According to HSE06 ΔSCF on r²SCAN geometries, an In atom (with a share of the trapped electrons; neighbours O at 2.09, 2.10, 2.21 and 2.29 Å; nearest metal In at 2.97 Å; 1.62 Å from the defect) at an O vacancy (charge 0; the missing O was bonded to 4 In; nearest metals In at 1.6 Å, In at 1.9 Å, In at 2.0 Å, In at 2.7 Å and In at 3.6 Å) in amorphous 4:1:1 indium-gallium-zinc oxide (remark: not checked against measurements; a learned potential made the glass) has an In 3d core-level binding energy shift relative to the In average in the defect-free film of -0.20 eV.

According to HSE06 ΔSCF on r²SCAN geometries, an In atom (with a share of the trapped electrons; neighbours O at 2.20, 2.29, 2.30, 2.37 and 2.38 Å; nearest metal Ga at 2.80 Å; 2.0 Å from the defect) at an O vacancy with one H 3.3 Å away (charge -1; as H on metal; the missing O was bonded to 2 Ga and 1 Zn; the metals nearest to the vacant site are Ga at 1.6 Å, In at 2.0 Å, Ga at 2.2 Å, Zn at 3.3 Å and In at 3.7 Å) in amorphous 10:1:1 indium-gallium-zinc oxide (remark: not checked against measurements; a learned potential made the glass; it may ionize in a larger cell; metals trap two of the electrons, and in HSE06 such forms are almost never as stable as charge +1; includes a lasting rearrangement of the glass; without the cell's charged background, about 0.2 eV higher per unit of positive charge) has an In 3d core-level binding energy shift relative to the In average in the defect-free film of -0.24 eV.